According to LAK on r²SCAN geometries, an O atom (bonded to 1 In and 2 Ga; 3.62 Å from the defect) at interstitial H (charge -1; as H on metal; nearest metals Ga at 1.6 Å, Zn at 2.9 Å, Ga at 3.2 Å, In at 3.2 Å and Ga at 3.3 Å) in InGaZnO4 in the amorphous state (remark: such values missed their lab check; a learned potential made the glass; usually not the lowest form at this charge) has a quadrupole coupling C_Q of ¹⁷O of 4.54 MHz.